First-principles data

We ran r2SCAN on Lu4Nb3SbO16 [C2] and found that its density is 7.87 g/cm³, its energy above competing phases is 15 meV/atom and its cohesive energy is 6.73 eV/atom. We ran r2SCAN on CsSbF6 [R-3m] and found that its density is 4.04 g/cm³. When trigonal ZrAl<sub>4</sub>C<sub>4</sub> [No. 164] is calculated with r2SCAN, the density is 3.86 g/cm³, the energy above competing phases is 17 meV/atom, the cohesive energy is 6.01 eV/atom and the states at Fermi level is 0.14 per eV per atom. When SrHgO2 [R-3m] is calculated with r2SCAN, the density is 6.57 g/cm³ and the energy above competing phases is -157 meV/atom.